Zr3O3N2 in Cmcm, no. 63, F-for-O substitution, Wyckoff site 8f, x = 0, y = 0.04, z = 0.12, optimal growth conditions for forming this defect; r²SCAN with HSE06 band edges (remark: further charges may be stable); midgap formation energy -0.30 eV
PtGeSe in Pca21, no. 29, Sb-for-Se substitution, growth conditions most conducive to defect formation; r²SCAN with HSE06 band edges; midgap formation energy 0.87 eV
rock-salt MgO, Al interstitial, growth conditions most conducive to defect formation; r²SCAN with HSE06 band edges (remark: further charges may be stable); midgap formation energy 5.90 eV
trirutile MgBi2O6, O vacancy, Wyckoff position 4f (0.3, 0.3, 0), chemical potentials set by the host's decomposition products; r²SCAN with HSE06 band edges (remark: further charges may be stable); midgap formation energy 0.01 eV
pyrope (Al2Mg3Si3O12), Mn-for-Mg substitution, growth conditions most conducive to defect formation; r²SCAN with HSE06 band edges (remark: Its formation energy is below zero at every Fermi level, so either the crystal takes up this defect in bulk, or a competing phase that would limit it isn't listed); midgap formation energy -0.20 eV
orthorhombic perovskite ZrCaS3, Al-for-Zr substitution, growth conditions most conducive to defect formation; r²SCAN with HSE06 band edges; midgap formation energy 0.96 eV
cation-ordered rock-salt NbLi3O4, Er-for-Li substitution, growth conditions most conducive to defect formation; r²SCAN with HSE06 band edges (remark: further charges may be stable); midgap formation energy -1.05 eV
VInO4-V, N-for-O substitution, 4g site at (0.25, 0.12, 0.61), under growth conditions most favorable to the defect; r²SCAN with HSE06 band edges; midgap formation energy 3.35 eV
SnMg6O8 in Fm-3m, no. 225, Li-for-Mg substitution, growth conditions most conducive to defect formation; r²SCAN with HSE06 band edges (remark: further charges may be stable; The perfect crystal gains by a distortion that a defect or a carrier set off in another calculation, so it is probably unstable at 0 K, and these numbers are for the undistorted form); midgap formation energy -0.03 eV
ZnSr2O3 in Pnma, no. 62, Sr-on-Zn antisite defect, growth conditions most conducive to defect formation; r²SCAN with HSE06 band edges; midgap formation energy 1.88 eV
powellite (MoCaO4), H interstitial, growth conditions most conducive to defect formation; r²SCAN with HSE06 band edges; midgap formation energy 0.56 eV
CaBi2O4 in C2/m, interstitial Bi, in the growth that favours it most; r²SCAN with HSE06 band edges (remark: further charges may be stable); midgap formation energy 0.39 eV
AgInTeS in Cc, F on Te's site, in the growth that favours it most; r²SCAN+rVV10 with HSE06 band edges; midgap formation energy 1.24 eV
Sn2Ba3P4 in P21/c, no. 14, Ba vacancy, Wyckoff 4e, fractional coordinates (0.23, 0.06, 0.55), defect formation energy minimized over allowed chemical potentials; r²SCAN+rVV10 with HSE06 band edges (remark: further charges may be stable); midgap formation energy 2.39 eV
YAG (Al5Y3O12), Zr-for-Y substitution, growth conditions most conducive to defect formation; r²SCAN with HSE06 band edges; midgap formation energy -1.06 eV
NbSeCl3 in P2/c, no. 13, O-for-Cl substitution, 4g site at (0.25, 0.05, 0.8), under growth conditions most favorable to the defect; r²SCAN+rVV10 with HSE06 band edges; midgap formation energy 1.27 eV